Calculated properties

[PET-OMat-S (machine-learned potential)] Ge5Si9 [Imm2], [100], [001] shear strain component = +1.12%: energy relative to the unstrained structure = 0.598 meV atom⁻¹, shear stress τ = 0.761 GPa
[vdW-DF-cx] Cd2PCl [R3m], (0001) in-plane biaxial strain of +2.4%, no out-of-plane cell relaxation: energy relative to the unstrained structure = 10.74 meV atom⁻¹, mean in-plane stress (negative in compression) = 2.425 GPa
[PET-OMat-S (machine-learned potential)] Sr2Fe2OS2F2 [I4/mmm], under uniaxial strain of +2% in the [100] direction: energy relative to the unstrained structure = 2.257 meV atom⁻¹, uniaxial normal stress (compression negative) = 2.070 GPa
[Tersoff (force field)] GeSi3 [Fmm2], -0.5% uniaxial strain along [001]: energy relative to the unstrained structure = 0.106 meV atom⁻¹, uniaxial normal stress (compression negative) = -0.310 GPa
[PET-OMAD-S (machine-learned potential)] rhombohedral Sb [R-3m], +2% uniaxial strain along [11-20], other dimensions held: energy relative to the unstrained structure = 3.125 meV atom⁻¹, uniaxial normal stress (compression negative) = 1.625 GPa
[SevenNet-0 (machine-learned potential)] KBaTi2O6 [P4/mmm], +1.6% equibiaxial strain in (001): energy relative to the unstrained structure = 5.070 meV atom⁻¹, mean in-plane stress (negative in compression) = 3.929 GPa
[PET-OMAD-S (machine-learned potential)] Sn2GeSe3 [P-3m1], (10-10) in-plane biaxial strain of +3%, no out-of-plane cell relaxation: energy relative to the unstrained structure = 16.28 meV atom⁻¹, mean in-plane stress (negative in compression) = 3.285 GPa
[PBEsol] Al3AsSb2 [P3m1], [0001], [1-100] shear strain component = +3%: energy relative to the unstrained structure = 2.140 meV atom⁻¹, shear stress τ = 0.849 GPa
[PBE] ilmenite-type LiTaO3 [R-3], +5.4% shear strain between [11-20] and [0001]: energy relative to the unstrained structure = 1.563 meV atom⁻¹, shear stress τ = 0.830 GPa
[r2SCAN] Cs2LiSbI6 [Fm-3m], +0.75% equibiaxial strain in (001): energy relative to the unstrained structure = 0.377 meV atom⁻¹, mean in-plane stress (negative in compression) = 0.184 GPa
[EAM (force field)] D022 TiAl3, -3% equibiaxial strain in (001) (remark: doubtful: it relaxed to a cell whose proportions differ from the given one's by over 8%): energy relative to the unstrained structure = 17.03 meV atom⁻¹, mean in-plane stress (negative in compression) = -5.811 GPa
[PET-MAD-S 1.6 (machine-learned potential)] W3GeSi5 [Fmm2], +3% biaxial strain in the (001) plane: energy relative to the unstrained structure = 30.67 meV atom⁻¹, mean in-plane stress (negative in compression) = 11.41 GPa
[PET-OMat-S (machine-learned potential)] BeFeNi2 [P4/mmm], +0.75% equibiaxial strain in (001): energy relative to the unstrained structure = 0.818 meV atom⁻¹, mean in-plane stress (negative in compression) = 1.713 GPa
[LDA] GaAlNP [P3m1], under uniaxial strain of +2.4% in the [11-20] direction: energy relative to the unstrained structure = 3.496 meV atom⁻¹, uniaxial normal stress (compression negative) = 3.077 GPa
[rigid-ion Morse (force field)] MgZn2O3 [P3m1], -2% equibiaxial strain in (0001): energy relative to the unstrained structure = 5.374 meV atom⁻¹, mean in-plane stress (negative in compression) = -3.795 GPa
[PBEsol] Be3B2O6 [P42/mnm], under uniaxial strain of -3% in the [100] direction: energy relative to the unstrained structure = 4.400 meV atom⁻¹, uniaxial normal stress (compression negative) = -6.953 GPa